Computed values

Cs₆Ga₁₃Ge₁₃As₈ [F4̄3m, no. 216], element: As | r2SCAN | average screening contribution to the As 3d5/2 shift 0.03 eV